ScIrGa [P-62m], (10-10) surface, 12.1 Å film; r2SCAN+SOC; specific surface energy 1.8 J/m^2
Ba2PtAs2 (010) surface [C2/m, No. 12], 4.3 Å slab; WC (remark: doubtful: it includes the strain energy of another functional's geometry); specific surface energy 0.8 J/m^2
AuSn [P4/mmm], (110) surface, 9.7 Å film; WC (remark: doubtful: it includes the strain energy of another functional's geometry); specific surface energy 0.5 J/m^2
SrYCuS3 [P21/m], (010) surface, 7.7 Å film; PBEsol; specific surface energy 0.9 J/m^2
Rh7Ni2 (10-10) surface [P-31m, No. 162], 7.9 Å slab; r2SCAN; specific surface energy 2.4 J/m^2
Mo2RhNi (110) surface [Pmmm, No. 47], 4.4 Å slab; r2SCAN; specific surface energy 2.4 J/m^2
cubic barium difluoride (110) surface [Fm-3m, No. 225], 6.5 Å slab; PET-MAD-S 1.6 (machine-learned potential); specific surface energy 0.5 J/m^2 [expt.: BaF2 (fluorite, Fm-3m): surface energy 0.28 J/m² (controlled cleavage)]
Ti3VC2N2 [Cm], (010) surface, 7.4 Å film; HISS (remark: doubtful: it includes the strain energy of another functional's geometry); specific surface energy 3.3 J/m^2